PBE run on InCoNb2S2 (space group Pm, no. 6) finished: shortest distance from In to its first shell of neighbours = 2.570 Å, longest distance from In to its first shell of neighbours = 2.925 Å
PBE run on NiAl2In (space group P2/m) finished: shortest distance from In to its first shell of neighbours = 2.605 Å, longest distance from In to its first shell of neighbours = 3.054 Å
PBEsol run on GaInPAs (space group Pm, no. 6) finished: shortest distance from In to its first shell of neighbours = 2.529 Å, longest distance from In to its first shell of neighbours = 2.626 Å
PBE run on Al4GaInN6 (space group Cm, no. 8) finished: shortest distance from In to its first shell of neighbours = 2.100 Å, longest distance from In to its first shell of neighbours = 2.156 Å
PBEsol run on ordered In0.375Ga0.625N (space group Pm, no. 6) finished: shortest distance from In to its first shell of neighbours = 2.109 Å, longest distance from In to its first shell of neighbours = 2.169 Å
PBEsol run on ordered In0.5Ga1.5O3 (space group Cm, no. 8) finished: shortest distance from In to its first shell of neighbours = 2.114 Å, longest distance from In to its first shell of neighbours = 2.213 Å
PBEsol run on thortveitite-type In2Ge2O7 (space group C2/m) finished: shortest distance from In to its first shell of neighbours = 2.126 Å, longest distance from In to its first shell of neighbours = 2.215 Å
PBEsol run on Ga3In3N4Sb2 (space group Cm, no. 8) finished: shortest distance from In to its first shell of neighbours = 2.146 Å, longest distance from In to its first shell of neighbours = 2.219 Å
PBE run on In2AlPSb2 (space group C2/m) finished: shortest distance from In to its first shell of neighbours = 2.751 Å, longest distance from In to its first shell of neighbours = 3.140 Å
r2SCAN run on InPtRuSb (space group Cm, no. 8) finished: shortest distance from In to its first shell of neighbours = 2.670 Å, longest distance from In to its first shell of neighbours = 2.765 Å
PBEsol run on Na5InS4 (space group P21/m) finished: shortest distance from In to its first shell of neighbours = 2.471 Å, longest distance from In to its first shell of neighbours = 2.492 Å
PBE run on YSc2InN4 (space group P2/m) finished: shortest distance from In to its first shell of neighbours = 2.374 Å, longest distance from In to its first shell of neighbours = 2.423 Å
PBEsol run on ordered In0.5Ga0.5As (space group Cm, no. 8) finished: shortest distance from In to its first shell of neighbours = 2.598 Å, longest distance from In to its first shell of neighbours = 2.654 Å
PBE run on Hf2In2O7 (space group C2/m, no. 12), +1.5% [010]/[100] shear strain (remark: doubtful: the cell may not be fully relaxed) finished: shortest distance from In to its first shell of neighbours = 2.125 Å, longest distance from In to its first shell of neighbours = 2.320 Å
PBEsol run on AlIn3P2As2 (space group Cm, no. 8) finished: shortest distance from In to its first shell of neighbours = 2.536 Å, longest distance from In to its first shell of neighbours = 2.620 Å
PBE run on In3Cu7 (space group C2, no. 5) finished: shortest distance from In to its first shell of neighbours = 2.673 Å, longest distance from In to its first shell of neighbours = 2.982 Å